MoW2Pt6Cu3 [Cmmm]; DFT (r2SCAN); density: 17.61 g/cm³; mean distance to the nearest neighbour: 2.687 Å; lattice constant a: 3.922 Å; lattice constant b: 11.74 Å; lattice constant c: 7.470 Å; mean distance from W to its 12 nearest neighbours: 2.751 Å
ordered Y3Mg0.5Zn1.5Ga [Cm]; DFT (r2SCAN); density: 5.303 g/cm³; mean distance to the nearest neighbour: 3.031 Å; lattice constant a: 15.30 Å; lattice constant b: 5.065 Å; lattice constant c: 8.807 Å; β of the conventional cell: 124.9 °
Mg3DyY2ZnSi2 [Amm2]; DFT (PBEsol); density: 4.682 g/cm³; mean distance to the nearest neighbour: 2.832 Å; lattice constant a: 4.322 Å; lattice constant b: 12.33 Å; lattice constant c: 7.119 Å; mean distance from Y to its 15 nearest neighbours: 3.323 Å
Na2LaYTeS3 [Pm]; DFT (PBEsol); density: 4.026 g/cm³; mean distance to the nearest neighbour: 2.835 Å; lattice constant a: 7.204 Å; lattice constant b: 4.152 Å; lattice constant c: 7.220 Å; β of the conventional cell: 108.1 °
ordered Ge1.5Sn1.5Pb [C2]; DFT (r2SCAN); density: 6.446 g/cm³; mean distance to the nearest neighbour: 2.638 Å; lattice constant a: 8.946 Å; lattice constant b: 12.68 Å; lattice constant c: 6.337 Å; β of the conventional cell: 134.9 °
Au7PdRh [Imm2]; DFT (r2SCAN); density: 17.43 g/cm³; mean distance to the nearest neighbour: 2.842 Å; lattice constant a: 4.044 Å; lattice constant b: 8.625 Å; lattice constant c: 8.675 Å; mean distance from Pd to its 12 nearest neighbours: 2.871 Å
Co3Cr2Ni3 [Fmmm]; DFT (PBEsol) (remark: doubtful); density: 9.043 g/cm³; mean distance to the nearest neighbour: 2.445 Å; lattice constant a: 6.880 Å; lattice constant b: 6.950 Å; lattice constant c: 7.018 Å; mean distance from Ni to its 12 nearest neighbours: 2.457 Å
GaIn2Sb3 [C2/m]; DFT (r2SCAN); density: 6.886 g/cm³; mean distance to the nearest neighbour: 2.940 Å; mean distance from Sb to its 6 nearest neighbours: 2.992 Å